Computed values

Task: estimate the HSE06 result for Ga on Al's site in α-Al2O3 [R-3c] (charge -1, spin 1/2, about C3 symmetry, nucleus: Ga with 6 O at 2.00 to 2.26 Å, part of the defect and with the most spin) (remark: this charge is never the stable one).
Answer: ⁶⁹Ga quadrupole coupling constant 20.0 MHz, EFG asymmetry parameter η 0.00, Voronoi atomic spin population ρ 0.442 electrons, local s-channel spin population (PAW-sphere projection) 0.425 electrons, integrated p spin density inside the atomic PAW sphere 0.007 electrons and atomic d spin population ρ$_d$ (PAW sphere) 0.001 electrons

Task: estimate the HSE06 result for interstitial N in β-Ga2O3 [C2/m] (charge 0, spin 1/2, about C1 symmetry, nucleus: Ga with 1 N at 1.94 Å and 5 O at 1.95 to 2.15 Å, 1.94 Å from the atom with the most spin).
Answer: ⁶⁹Ga quadrupole coupling constant -26.7 MHz, EFG asymmetry parameter η 0.52, Voronoi atomic spin population ρ -0.002 electrons, local s-channel spin population (PAW-sphere projection) -0.006 electrons, integrated p spin density inside the atomic PAW sphere -0.006 electrons and atomic d spin population ρ$_d$ (PAW sphere) 0.003 electrons

Q: What does DD-PBE0 on HSE06 geometries give for Co$_{Ga}$ in hexagonal GaN (charge -1, spin 3/2, about C3v symmetry, nucleus: Ga with 4 N at 1.92 to 1.96 Å, 3.16 Å from the atom with the most spin, mean of 3 alike)?
A: The ⁶⁹Ga quadrupole coupling constant is -10.7 MHz and the Voronoi atomic spin population ρ is 0.004 electrons.

Q: What does HSE06 give for a vacancy of Zn next to interstitial H in InGaZnO4 [P2/m] (Ga and Zn ordered in rows, charge 0, spin 1/2, about C1 symmetry, nucleus: Ga with 5 O at 1.87 to 2.11 Å, 1.89 Å from the atom with the most spin) (remark: this charge is never the stable one)?
A: The ⁶⁹Ga quadrupole coupling constant is -12.9 MHz, the EFG asymmetry parameter η is 0.49, the Voronoi atomic spin population ρ is -0.011 electrons, the local s-channel spin population (PAW-sphere projection) is -0.006 electrons, the integrated p spin density inside the atomic PAW sphere is -0.011 electrons and the atomic d spin population ρ$_d$ (PAW sphere) is 0.001 electrons.

Task: estimate the r2SCAN on HSE06 geometries result for Ga on Si's site in alpha-quartz SiO2 [P3221] (charge 0, spin 1/2, about C1 symmetry, nucleus: Ga with 4 O at 1.76 to 2.00 Å, part of the defect, 2.0 Å from the atom with the most spin) (remark: HSE06, which gave the structure, may spread the hole too far).
Answer: ⁶⁹Ga quadrupole coupling constant 59.5 MHz and Voronoi atomic spin population ρ -0.010 electrons